TASK predicts that C on Ga's site with added H near the interface of Al2O3 on cation-terminated In0.5Ga0.5As(001) (In0.5Ga0.5As side, 2.9 Å from interface 1, i.e. the upper (001) face of In0.5Ga0.5As with cation termination meeting Al2O3) (remark: one site in one model; one charge is only metastable; includes a wider rearrangement of the stack; the defect moves or rebonds away from this site; the same calculation in HSE06 missed its lab check) has a (+2/0) charge transition level above the VBM of In0.5Ga0.5As of -0.12 eV, a (+1/0) charge transition level above the VBM of In0.5Ga0.5As of -0.72 eV, a (0/-1) charge transition level above the VBM of In0.5Ga0.5As of 2.13 eV and a (0/-2) charge transition level above the VBM of In0.5Ga0.5As of 1.42 eV.